DFT-r2SCAN run on Pt2Pd2GeSi3 (Pm), Al_Ge center, 1 out of 4 (remark: doubtful: it includes the strain energy of another functional's geometry) finished: ΔE_sub = -1.19 eV
DFT (LDA) run on rutile RuO2, (001) surface, film 7.7 angstroms in thickness finished: work function = 4.76 eV [expt.: RuO2 (tetragonal, P42/mnm): work function = 5.2 eV]
MACE-MPA-0+D3(BJ) (machine-learned potential) run on ScSbSe2Te (R3m) finished: lowest zone-center optical phonon frequency (negative if imaginary) = 58.56 1/cm
MACE-MPA-0 (machine-learned potential) run on Li4H8O4I2BrCl (Pm) finished: bulk modulus K = 20 GPa
SevenNet-0 (machine-learned potential) run on Ni2Ga3 (P-3m1), (0001) surface, film 9.8 angstroms in thickness finished: surface energy per unit area = 1.06 J/m2
DFT-PBE run on ordered In0.2Ga0.8Sb (R3m), (11-20) surface, film 4.5 angstroms in thickness finished: average nearest-neighbor distance = 2.668 Å, extent of the slab's atomic coordinates along the surface normal = 3.166 Å, minimum atomic pair distance r_min = 2.645 Å
DFT-r2SCAN run on GeSi4C (P3m1), As_Ge center, 1 out of 4 finished: cell length a = 3.690 Å, c-axis length = 8.943 Å, average bond length at the dopant site (4 nearest neighbors) = 2.350 Å, relative change in mean atomic volume = 1.039 %
DFT-PBE run on ZrCl2, sheet finished: electron affinity = 3.04 eV
DFT-PBE run on LT-TiPtGe, (110) surface, film 8.4 angstroms in thickness (remark: doubtful: the gap is so narrow that the bands may be crossed or inverted) finished: calculated E_gap = 0.03 eV
DFT-HSE06 run on InGaAl2S6 (Pm) finished: calculated E_gap = 2.57 eV
DFT-PBEsol run on CsKAgSbCl6 (F-43m) finished: electron effective mass = 0.35 m_e
DFT-r2SCAN run on GaAl2P3 (Imm2), (010) surface, film 17.4 angstroms in thickness finished: electron affinity = 4.36 eV
DFT (LDA) run on InGa5Te5Se (Cm) finished: calculated minimum direct band gap = 0.469 eV
DFT-PBEsol run on eta-AuSn4 (Ccce), (001) surface, film 13.0 angstroms in thickness finished: calculated E_gap = 0.00 eV
TASK run on BiSc2SbSe2Te4 (Pm) finished: directionally averaged hole effective mass (harmonic mean) = 0.393 m_e
optB88-vdW run on Cd3SSe2 (P-3m1), (10-10) surface, 6.8 Å film (remark: doubtful: it includes the strain energy of another functional's geometry) finished: surface energy per unit area = 0.75 J/m2
DFT (LDA) run on Al5GaN6 (P31m), (10-10) surface, film 4.7 angstroms in thickness finished: VBM depth below vacuum = 5.68 eV
PET-MAD-S 1.6 (machine-learned potential) run on GeSi2C2Sn (P3m1), (11-20) surface, film 3.5 angstroms in thickness finished: surface energy per unit area = 0.93 J/m2
HSE03 run on BaFe2S4 (P63), Co substituting for Fe, 1 in 8 finished: calculated max. energy gap near EF = 1.328 eV, calculated gap between the highest occupied and lowest unoccupied levels = 1.328 eV, cell spin magnetic moment = 1 Bohr magnetons, largest local magnetic moment (spin contribution) = 3.498 Bohr magnetons
DFT-PBE run on Hf2NbWO8 (P1) finished: average volume per atom = 11.2 Å³ per atom
PET-OMat-S (machine-learned potential) run on Ca4I5Br3 (Cm) finished: average volume per atom = 39.8 Å³ per atom
DFT-PBE run on InP3 (R-3m) finished: density of states within about 0.4 eV of the Fermi energy = 0.140 states/eV per atom
DFT-PBE run on CdGeN2 (R3m), (11-20) surface, film 8.4 angstroms in thickness finished: average nearest-neighbor distance = 1.927 Å, extent of the slab's atomic coordinates along the surface normal = 7.589 Å, minimum atomic pair distance r_min = 1.761 Å
DFT-r2SCAN run on Bi3SbSe3Te3, I substituting for Se (next to 3 Bi) in a sheet, 1 in 6 finished: ΔE_sub = 0.43 eV
HSE06@PBE run on SnGeSi8C10 (C222) finished: calculated E_gap = 2.17 eV
DFT-PBEsol run on PdNiSi (P-62m), (10-10) surface, film 10.7 angstroms in thickness (remark: doubtful: it includes the strain energy of another functional's geometry) finished: surface energy per unit area = 2.18 J/m2
DFT-PBEsol run on TiTaSi2 (Immm), Sb_Si center, biaxially strained by +1% in the ordered crystal's own (010) plane, 1 out of 16 (remark: doubtful: it includes the strain energy of another functional's geometry) finished: ΔE_sub = 1.29 eV
HSE06@PBE run on chalcopyrite In0.5Ga0.5P, (110) surface, film 4.0 angstroms in thickness finished: VBM depth below vacuum = 5.93 eV
DFT-PBE run on Sb2Se3, neutral Va_Se center (site 2 of 3) in a sheet, 30-atom supercell finished: electron affinity = 4.39 eV
SevenNet-l3i5 (machine-learned potential) run on InGaAl2O6 (Cm) finished: average volume per atom = 11.2 Å³ per atom
DFT-PBEsol run on tetragonal WSi2, (001) surface, film 7.8 angstroms in thickness finished: surface energy per unit area = 2.74 J/m2
HSE06@PBE run on Cd2HgSTe2 (Imm2) finished: calculated E_gap = 0.79 eV